According to DFT (r2SCAN), intermetallic Zr₃TaFe₈ (022̄1) in R3m has a surface energy per unit area of 2.53 J/m². At the DFT (r2SCAN) level, silver magnesium indium sulfide (AgMg₂InS₄) in Pmn2₁ shows a magnetic moment per atom of 0.00 Bohr magnetons per atom.